Simulation summary

Within DFT-PBEsol, Al2GaInS6 (P-3m1, trigonal) is found to have an elastic Debye temperature of 361.3 K.